Compound	System	Functional	Remark	Result
bare Ge(111), with adatoms and rest atoms (2×2)	etch step PF3(g) → F (on 1 Ge) + PF2 (on 1 Ge) (PF3 breaking its P-F bond), A_cell = 1.66 nm²	transition-state theory on RPBE//r²SCAN+rVV10	not checked against measurements; a lower path may exist	log₁₀ of the barrier-crossing rate (s⁻¹ per free site) from the gas phase at 25 °C and 1 Torr -21.3; log₁₀ of the barrier-crossing rate (s⁻¹ per free site) from the gas phase at 250 °C and 1 Torr -11.7; log₁₀ of the barrier-crossing rate (s⁻¹ per free site) from the gas phase at 600 °C and 1 Torr -6.4
SiO2(101) (α-cristobalite, 4.9 single silanols/nm²)	reaction O-SiI3* + H2O → O-SiI2(OH)* + HI (co-reactant's ligand exchange; following O-H* + SiI4 → O-SiI3* + HI; the grafted Si is bonded to one O of the surface), A_cell = 1.63 nm²	transition-state theory on HSE06-D3(BJ)//r²SCAN+rVV10	r2SCAN+rVV10 missed its lab check on barriers	log10 of the barrier-crossing rate in s⁻¹ per vacant site from the gas phase at 100 °C and 1 Torr -1.2; log10 of the barrier-crossing rate in s⁻¹ per vacant site from the gas phase at 200 °C and 1 Torr -0.8; log10 of the barrier-crossing rate in s⁻¹ per vacant site from the gas phase at 300 °C and 1 Torr -0.5; log10 of the barrier-crossing rate in s⁻¹ per vacant site from the gas phase at 400 °C and 1 Torr -0.3; log10 of the rate constant (s⁻¹) for reaction from the adsorbed state at 100 °C 0.4; log10 of the rate constant (s⁻¹) for reaction from the adsorbed state at 200 °C 2.7